Computed values

TaCo (No. 129), lattice fixed to that of TaRh
functional: PBEsol+SOC
magnetization M: 0.4 μB per atom

Ir8Fe (No. 139)
functional: DFT-r2SCAN
magnetization M: 0.2 μB per atom

WVSTe3 (No. 156), moments aligned ferromagnetically
functional: rev-vdW-DF2
magnetization M: 0.1 μB per atom

Mn2Co2Al7 (C2/m)
functional: BEEF-vdW
magnetization M: 0.4 μB per atom

B2 iron monoaluminide
functional: rev-vdW-DF2
magnetization M: 0.3 μB per atom

La2MnCo3As4 (No. 115)
functional: DFT-PBEsol
magnetization M: 0.3 μB per atom

Ru13Sn3 (No. 221)
functional: DFT (LDA)
magnetization M: 0.3 μB per atom

hexagonal iron monogermanide
functional: DFT-r2SCAN
magnetization M: 1.1 μB per atom
experiment: FeGe (B20, P213): saturation moment per atom 0.5 μB (bulk, field-saturated helimagnet)

SrBiFeZrO6 (No. 146)
functional: DFT-r2SCAN
remark: not the ground state
magnetization M: 0.5 μB per atom

FeZn3O4 (No. 38), parallel spins
functional: r²SCAN-L
magnetization M: 0.5 μB per atom

H2V2O5 (No. 12), under biaxial strain of -2.4% in the (001) plane
functional: DFT-r2SCAN
magnetization M: 0.2 μB per atom

wolframite-type nickel(II) molybdate, parallel spins
functional: DFT (LDA)
magnetization M: 0.3 μB per atom

hcp nickel, biaxially strained by -3% in the (10-10) plane, cell otherwise fixed
functional: DFT-PBEsol
magnetization M: 0.6 μB per atom
experiment: unstrained Ni (fcc, Fm-3m): saturation moment per atom 0.604 μB

USiS (No. 129), biaxially strained by +2.4% in the (001) plane, cell otherwise fixed
functional: PBEsol+SOC
magnetization M: 0.5 μB per atom

Ti3Co5 (No. 65)
functional: DFT-PBEsol
magnetization M: 0.1 μB per atom

ScFe5 (No. 191), shear strain of +4.5% between the [1-100] and [11-20] directions
functional: DFT-r2SCAN
magnetization M: 2.0 μB per atom